Task: estimate the r2SCAN+rVV10 result for the reaction Hf(OH)* + F* + H2O(g) → Hf(OH)2* + HF(g) at a top Hf atom (originally bonded to 6 F; already out on the surface, 6.3 Å from its lattice site) on F-terminated m-HfO₂(-111) (18.3 F nm⁻²) (in a rebuilt form of the surface, 1.31 nm² cell) (remark: not checked against measurements; the surface has many rebuilt forms, and lower ones may exist; the surface is metastable, as it has a lower form).
Answer: ΔE of ligand uptake 0.18 eV